With LDA, we obtain for Cd₅SeTe₄ (R3m, No. 160) an E_form of -0.26 eV per atom.